TaNbRu5Co intermetallic (No. 123), neutral ruthenium monovacancy (next to 4 Nb and 8 Ru), cell size N_atoms = 32 | HSE | density of states within about 0.4 eV of the Fermi energy 0.806 states/eV per atom
WPt6Ni intermetallic (No. 123), gold at the platinum position (next to 8 Pt and 4 W), sublattice concentration 1/24 | GGA-PBEsol | density of states within about 0.4 eV of the Fermi energy 1.067 states/eV per atom | spin polarization near EF -15.72 % | net magnetic moment of the simulation cell (spin only) 2.594 μB | largest single-site spin moment (m_max) 0.433 μB
Pt4Pd7Ni intermetallic (No. 164) | TM | density of states within about 0.4 eV of the Fermi energy 1.506 states/eV per atom | spin polarization near EF -5.38 % | largest single-site spin moment (m_max) 0.948 μB
RhIrAl4 intermetallic (No. 123), manganese at the rhodium position, sublattice concentration 1/4 | GGA-PBEsol | density of states within about 0.4 eV of the Fermi energy 0.375 states/eV per atom | spin polarization near EF -3.07 % | net magnetic moment of the simulation cell (spin only) 0.647 μB | largest single-site spin moment (m_max) 0.692 μB
MgHf2Zr2N5 (Cm) | MS-B86bl | density of states within about 0.4 eV of the Fermi energy 0.208 states/eV per atom
Mg5LaY2 intermetallic (No. 69) | GGA-PBEsol | density of states within about 0.4 eV of the Fermi energy 0.808 states/eV per atom
Mo3Ir (Pm-3n), Zn substituting for Mo, 1 in 24 | optPBE-vdW | density of states within about 0.4 eV of the Fermi energy 1.034 states/eV per atom
Au5Ag intermetallic (No. 123) | HISS | density of states within about 0.4 eV of the Fermi energy 0.228 states/eV per atom
SrNb7O9 (P4/mmm), neutral Nb vacancy (site 1 of 3), 34-atom cell | MS1 | density of states within about 0.4 eV of the Fermi energy 0.199 states/eV per atom
VCo2Si3 (R3m), Pt substituting for Co (next to 7 Si and 1 V), 1 in 8 | DFT-LDA | density of states within about 0.4 eV of the Fermi energy 0.359 states/eV per atom
La4Ni3Sb8 (Fmm2) | r²SCAN | density of states within about 0.4 eV of the Fermi energy 0.546 states/eV per atom
molybdenum aluminum carbide (Mo2AlC) (No. 160) | OFR2 | density of states within about 0.4 eV of the Fermi energy 0.595 states/eV per atom
magnesium iridium gallium boride (Mg2Ir5GaB2) (No. 127), zinc at the gallium position, sublattice concentration 1/4 | rev-vdW-DF2 | density of states within about 0.4 eV of the Fermi energy 0.323 states/eV per atom
Y2PtSi3 (P6/mmm), Hf substituting for Y (next to 12 Si), 1 in 8 | SCAN | density of states within about 0.4 eV of the Fermi energy 0.282 states/eV per atom
L12 Pt3Ag (No. 221), rhenium at the platinum position, sublattice concentration 1/24 | GGA-PBEsol | density of states within about 0.4 eV of the Fermi energy 0.848 states/eV per atom
calcium rhodium nickel silicide (CaRhNiSi2) (No. 119), neutral rhodium-on-silicon antisite, cell size N_atoms = 25 | GGA-PBEsol | density of states within about 0.4 eV of the Fermi energy 0.526 states/eV per atom